Simulation summary

Crystal; Case; Method; Remark; Shortest P-Mo distance [Å]; Shortest P-P distance [Å]; Bader charge of the P solute [e]; Expansion normal to the boundary, relative to the clean one [Å]
phosphorus-containing Σ = 13 (431)[1̄11] symmetrical tilt boundary in body-centred cubic Mo; substitutional solute on the Mo site, 3.95 atoms nm⁻²; r2SCAN; the solute changed the boundary's structure; 2.45; 2.73; -0.93; -0.21